First-principles data

Task: estimate the r2SCAN result for orthorhombic HfTiAl5Si (101) in Pmm2, #25.
Answer: E_surf 1.68 J/m²

Q: What does r2SCAN+rVV10 give for tetragonal PtTe4 (310) in P4/m, #83 (remark: perhaps lowered by a distortion)?
A: The E_surf is 0.28 J/m².

Q: What does r2SCAN give for monoclinic Lu3O4F (001) in C2/m, #12?
A: The E_surf is 0.37 J/m².

Task: estimate the r2SCAN result for the (11-23) surface of akimotoite (MgSiO3) in R-3.
Answer: E_surf 1.26 J/m²